Ni<sub>3</sub>N (nickel nitride) (space group P6<sub>3</sub>22, no. 182), sulfur at the nitrogen position (SN), 25% S doping by HISS -> density of states within about 0.4 eV of the Fermi level 0.286 states/eV per atom
CdClI, bromine at the chlorine position (BrCl) in a sheet, on 1 of 12 sublattice sites by DFT (PBEsol) -> substitution energy 0.22 eV
Al<sub>3</sub>GaIn<sub>4</sub>N<sub>8</sub> (space group Pm, no. 6), neutral indium monovacancy (VIn) (site 3 of 4), 32-site supercell by r²SCAN+rVV10 -> net spin moment of the cell 3 μB, largest spin moment on one atom 0.631 μB
AgRu<sub>5</sub>Y<sub>6</sub> (space group Immm, no. 71) by WC -> density of states within about 0.4 eV of the Fermi level 0.686 states/eV per atom
ordered PdSe<sub>0.5</sub>S<sub>1.5</sub> (space group P2<sub>1</sub>, no. 4), bismuth at the selenium position (BiSe), on 1 of 4 sublattice sites by MS0 -> density of states within about 0.4 eV of the Fermi level 0.221 states/eV per atom
BaSrSbI (space group R3m), (11-20) surface, 4.9 Å film by DFT (r2SCAN) -> ionization potential 3.66 eV
Pd<sub>4</sub>GeSe<sub>8</sub> (space group I-4m2, no. 119), neutral germanium on the selenium site (GeSe) (3-fold site), relative to the pure elements, supercell of 26 atoms by vdW-DF-C09 (remark: doubtful: it includes the strain energy of another functional's geometry) -> defect formation energy 0.21 eV
Ni<sub>6</sub>Sb (space group P4/mmm, no. 123), neutral nickel on the antimony site (NiSb), 28-site supercell by DFT (r2SCAN) -> density of states within about 0.4 eV of the Fermi level 1.031 states/eV per atom, spin polarisation near the Fermi level -62.50 %, net spin moment of the cell 14.69 μB, largest spin moment on one atom 0.914 μB
Ag<sub>3</sub>Pt (space group Pm-3m, no. 221), (311)-oriented surface, film 3.6 angstroms in thickness by HSE03 -> calculated band gap 0.00 eV
RhFe<sub>5</sub> (space group C2/m, no. 12), (100)-oriented surface, film 12.9 angstroms in thickness by DFT (r2SCAN) -> net moment 2.58 μB per atom
BaN3Cl (space group P21/m) by hybrid DFT (HSE06) -> volume 19.6 Å³ per atom
CdAg<sub>3</sub>RbC<sub>6</sub>N<sub>6</sub> (space group P312, no. 149), neutral cadmium on the silver site (CdAg), 34-site supercell by hybrid DFT (HSE06) -> calculated widest gap near the Fermi level 2.663 eV, calculated gap between filled and empty levels 0.000 eV